Computed values

We ran DFT (r2SCAN) on Ca₂SnPF₃ [Pmmn] and found that its enthalpy of formation is -2.9 eV atom⁻¹.

When Zn₃GeO₅ [P2₁/c] is calculated with DFT (r2SCAN), the density is 4.94 g/cc, the signed distance to the hull of all other phases (positive above) is 71 meV per atom and the cohesive energy per atom is 4.16 eV atom⁻¹.

When the (201) surface of B20 PtGa is calculated with DFT (r2SCAN), the γ_surf is 1.3 J/m2.

When In₅BiSe [Pm] is calculated with r2SCAN+rVV10, the enthalpy of formation is -0.2 eV atom⁻¹.

We ran PBEsol+DMFT at 600 K on rutile-type FeO₂ (double counting: following, bands: pbesol, kelvin: 600) and found that its magnetic-ion share of the DOS at whichever edge of that gap has the smaller share is 58 %.

We ran r2SCAN+rVV10 on BiRu2O5 [Pnn2] and found that its volume is 12 Å3/atom.

We ran derived from diffusion Monte Carlo on cohesion (with LDA's fixed nodes) and from the RPA on formation and cohesion (on r2SCAN's orbitals) on β-B₂O₃ and found that its RPA underestimation of the cohesive energy is 0.43 eV atom⁻¹.

When ScCr₃As₃ [P4/nmm] is calculated with r2SCAN+rVV10, the enthalpy of formation is -0.5 eV atom⁻¹.